SBr2⁺ → SBr⁺ + Br (gas phase) by ωB97M-V//ωB97X-D3(BJ) (remark: not checked against measurements) -> dissociation energy D_0 2.23 eV
the gas-phase dissociation ZrCl3⁺ → ZrCl2⁺ + Cl by ωB97M-V//ωB97X-D3(BJ) (remark: not checked against measurements) -> dissociation energy D_0 4.58 eV
gas-phase dissociation BCl2(NSi2H6)⁻ → BCl(NSi2H6)⁻ (rearranged) + Cl by ωB97M-V//ωB97X-D3(BJ) (remark: not checked against measurements; the ion is at best metastable) -> dissociation energy D_0 2.47 eV
gas-phase fragmentation reaction [Zn(SH)2]⁺ → [SH]⁺ + Zn(SH) by ωB97M-V//ωB97X-D3(BJ) (remark: not checked against measurements) -> dissociation energy D_0 4.32 eV
gas-phase dissociation Te(SiMe3)F⁺ → Te(SiMe3)⁺ + F by ωB97M-V//ωB97X-D3(BJ) (remark: not checked against measurements) -> dissociation energy D_0 3.37 eV
gas-phase dissociation iPr-fmd⁻ → CH3CHNCHNCH(CH3)2 + CH3⁻, parent molecule: the neutral radical of the N,N'-diisopropylformamidinato ligand by ωB97M-V//ωB97X-D3(BJ) (remark: not checked against measurements) -> dissociation energy D_0 3.02 eV
the gas-phase dissociation SnCl2(C2H4)⁺ → SnCl(C2H4) + Cl⁺ by ωB97M-V//ωB97X-D3(BJ) (remark: not checked against measurements) -> dissociation energy D_0 7.82 eV
the gas-phase dissociation CHClI2⁺ (rearranged) → CClI2⁺ + H by ωB97M-V//ωB97X-D3(BJ) (remark: not checked against measurements) -> dissociation energy D_0 2.35 eV
CH2Br⁻(g) → CHBr(g) + H⁻(g) by ωB97M-V//ωB97X-D3(BJ) (remark: not checked against measurements; a ground state's spin is unsure) -> dissociation energy D_0 4.47 eV
gas-phase dissociation AsH2(NEtMe)⁺ → AsH2⁺ + NEtMe by ωB97M-V//ωB97X-D3(BJ) (remark: not checked against measurements; the ion is at best metastable) -> dissociation energy D_0 3.86 eV
IrI4⁺ → IrI3⁺ + I (gas phase) by ωB97M-V//ωB97X-D3(BJ) (remark: not checked against measurements; includes a large, rough spin-orbit shift; a ground state's spin is unsure) -> dissociation energy D_0 1.75 eV
the gas-phase dissociation WOCl⁻ → WO + Cl⁻ by ωB97M-V//ωB97X-D3(BJ) (remark: not checked against measurements; a ground state's spin is unsure) -> dissociation energy D_0 2.81 eV
RuO3⁺ → RuO2⁺ + O (gas phase) by ωB97M-V//ωB97X-D3(BJ) (remark: not checked against measurements; unsure, as CCSD(T) disagrees; the double hybrid and the other functionals disagree) -> dissociation energy D_0 2.83 eV
gas-phase release of a singly charged fluorine cation from BFBr2⁺ to form BBr2 by ωB97M-V//ωB97X-D3(BJ) (remark: not checked against measurements) -> dissociation energy D_0 13.84 eV
the gas-phase dissociation TaHCl2⁻ → TaCl2⁻ + H by ωB97M-V//ωB97X-D3(BJ) (remark: not checked against measurements; a ground state's spin is unsure) -> dissociation energy D_0 2.55 eV
the gas-phase dissociation Ti(iPr)(OMe)3⁻ → Ti(OMe)3⁻ + iPr by ωB97M-V//ωB97X-D3(BJ) (remark: not checked against measurements) -> dissociation energy D_0 2.37 eV
the gas-phase dissociation WF6(PMe3)⁻ (in loosely held pieces) → WF6⁻ + PMe3 by ωB97M-V//ωB97X-D3(BJ) (remark: not checked against measurements) -> dissociation energy D_0 0.30 eV
gas-phase dissociation Si(NMe2)2(OH)⁻ → Si(NMe2)(OH) + NMe2⁻ by ωB97M-V//ωB97X-D3(BJ) (remark: not checked against measurements) -> dissociation energy D_0 2.45 eV
InF2I⁻(g) → InFI(g) + F⁻(g) by ωB97M-V//ωB97X-D3(BJ) (remark: not checked against measurements) -> dissociation energy D_0 3.50 eV
gas-phase fragmentation reaction [ZrCl3(NCO)]⁺ → [NCO]⁺ + ZrCl3 by ωB97M-V//ωB97X-D3(BJ) (remark: not checked against measurements) -> dissociation energy D_0 5.68 eV
gas-phase dissociation InMeI2⁺ → InMeI + I⁺ by ωB97M-V//ωB97X-D3(BJ) (remark: not checked against measurements) -> dissociation energy D_0 4.27 eV
gas-phase dissociation MoMeF5⁻ → MoMeF4 + F⁻ by ωB97M-V//ωB97X-D3(BJ) (remark: not checked against measurements) -> dissociation energy D_0 3.46 eV
the gas-phase dissociation MoOClI⁺ → MoOCl⁺ + I by ωB97M-V//ωB97X-D3(BJ) (remark: not checked against measurements) -> dissociation energy D_0 2.17 eV
gas-phase dissociation Ru(EtCp)(dmpd)⁻ (rearranged) → Ru(dmpd)⁻ + EtCp, dmpd: 2,4-dimethylpentadienyl by ωB97M-V//ωB97X-D3(BJ) (remark: not checked against measurements; the ion is at best metastable) -> dissociation energy D_0 4.39 eV